- Zr$_3$Se$_4$S$_2$, two-dimensional structure: r²SCAN E$_{vac}$ − E$_{VBM}$ 6.08 eV
- In$_5$GaSe$_6$, two-dimensional structure, -0.75% in-plane biaxial strain: GGA-PBEsol (remark: doubtful) E$_{vac}$ − E$_{VBM}$ 6.01 eV
- ordered SnNCl$_{0.75}$Br$_{0.25}$, two-dimensional structure, using the Ti$_4$N$_4$Cl$_3$Br cell parameters: GGA-PBEsol (remark: doubtful) E$_{vac}$ − E$_{VBM}$ 5.82 eV
- Al2SeS, sheet, on the lattice of Ga2SeS: GGA-PBE E$_{vac}$ − E$_{VBM}$ 5.96 eV
- MnBi$_2$Te$_4$, two-dimensional structure: GGA-PBEsol E$_{vac}$ − E$_{VBM}$ 4.71 eV
- platinum ditelluride (PtTe$_2$), two-dimensional structure: GGA-PBEsol E$_{vac}$ − E$_{VBM}$ 4.76 eV
- antimony sulfide (Sb$_2$S$_3$), two-dimensional structure, +1.5% in-plane biaxial strain: GGA-PBEsol E$_{vac}$ − E$_{VBM}$ 5.43 eV
- tin diselenide (SnSe$_2$), two-dimensional structure: LAK E$_{vac}$ − E$_{VBM}$ 6.52 eV
- bismuth tellurochloride (BiTeCl), two-dimensional structure: GGA-PBEsol E$_{vac}$ − E$_{VBM}$ 5.91 eV
- germanium monosulfide (GeS), two-dimensional structure: PW91 E$_{vac}$ − E$_{VBM}$ 5.15 eV
- Bi$_2$InSbSe$_6$, two-dimensional structure: GGA-PBEsol (remark: doubtful) E$_{vac}$ − E$_{VBM}$ 5.49 eV
- bismuth(III) selenide (Bi$_2$Se$_3$), two-dimensional structure: PBE+D4 E$_{vac}$ − E$_{VBM}$ 5.94 eV
- HfSnS$_2$Se$_2$, two-dimensional structure, +2% in-plane uniaxial strain perpendicular to the shortest lattice vector, other dimensions fixed: r²SCAN (remark: doubtful) E$_{vac}$ − E$_{VBM}$ 6.34 eV
- aluminum nitride (AlN), two-dimensional structure: r2SCAN+D3(BJ)-ATM E$_{vac}$ − E$_{VBM}$ 5.55 eV
- germanium selenide (GeSe), two-dimensional structure: LDA E$_{vac}$ − E$_{VBM}$ 4.38 eV
- HfSeO, two-dimensional structure, +2% in-plane biaxial strain: rVV10 (remark: doubtful) E$_{vac}$ − E$_{VBM}$ 4.06 eV
- SrSn$_3$O$_4$, two-dimensional structure: GGA-PBEsol (remark: doubtful) E$_{vac}$ − E$_{VBM}$ 5.33 eV
- GaTe, sheet: GGA-PBE E$_{vac}$ − E$_{VBM}$ 5.31 eV
- GeSSe, sheet, on the lattice of SnSSe: GGA-PBE (remark: doubtful) E$_{vac}$ − E$_{VBM}$ 6.67 eV
- MoS2, sheet: GGA-PBE E$_{vac}$ − E$_{VBM}$ 5.85 eV
- ReVS₄, freestanding sheet: GGA-PBEsol E$_{vac}$ − E$_{VBM}$ 5.72 eV
- ordered Sn$_{0.5}$Ge$_{0.5}$Se, two-dimensional structure: PW91 (remark: doubtful: the k-points may have missed a band edge, or a crossing of bands) E$_{vac}$ − E$_{VBM}$ 4.82 eV
- ordered ZrS$_{1.5}$Se$_{0.5}$, two-dimensional structure, +0.8% in-plane biaxial strain: r²SCAN E$_{vac}$ − E$_{VBM}$ 7.01 eV
- Sb$_2$Se$_2$Te, two-dimensional structure: revPBE (remark: doubtful) E$_{vac}$ − E$_{VBM}$ 4.76 eV